Simulation summary

formula, case, theory, remark, result
adsorbate-free Ru(0001), "surface Ru atom (bonded to H and 9 Ru; level with the adsorbate-free surface's top heavy atom) beside reacted EtI (split into C2H5 (on Ru) and I (on Ru)), surface coverage 0.99 nm⁻²", r2SCAN+rVV10, other products may be lower, Ru–H bond length 2.03 Å; shortest Ru–Ru bond length 2.57 Å; longest Ru–Ru bond 2.72 Å
"bare NiSi(010), in the setting Pnma, whose b is the shortest axis", "Ru atom (in C10H10Ru; bonded to H and 9 C, and to Si of the surface) of reacted RuCp2 (rearranged), coverage 0.89 per nm²", r2SCAN+rVV10, "the thin slab distorts; the surface is metastable, as it has a lower form; other products may be lower", Ru–H bond length 1.68 Å; min. Ru-C bond distance 2.16 Å; longest Ru-C bond distance 2.31 Å; adsorbate–substrate bond distance d(Ru–Si) 2.79 Å; perpendicular height above the outermost heavy atom of the adsorbate-free substrate 2.5 Å
clean RuAl(110), "surface Ru atom (bonded to H, 6 Al and 4 Ru, and to C and Hf of the adsorbate; 0.2 Å above the adsorbate-free surface's top heavy atom) beside reacted HfCp(NMe2)3 (split into C11H22HfN3 (on Al and Ru) and H (on Ru)), surface coverage 1.00 nm⁻²", r2SCAN+rVV10, other products may be lower, Ru–H bond length 1.65 Å; min. Ru-Al bond distance 2.56 Å; longest Ru-Al bond distance 2.69 Å; shortest Ru–Ru bond length 2.94 Å; longest Ru–Ru bond 3.11 Å; d(Ru–C_ads) 2.21 Å